As measured, Ir (Fm-3m) has a = 3.839 Å (fcc, synthetic). Ir (iridium) was studied in revPBE+D3, where its lattice constant a equals 3.825 Å.